Calculated properties

formula & space group & case & functional & shortest chlorine-copper distance [Å] & off-center displacement of Cl [Å] \\
\hline
copper & Fm-3m & Ti_Cu–Cl_Cu defect pair, supercell of 108 sites, pair distance 2.35 Å, ideal sites 2.53 Å apart, 4 shared host neighbours & r2SCAN meta-GGA & 2.59 & 0.22 \\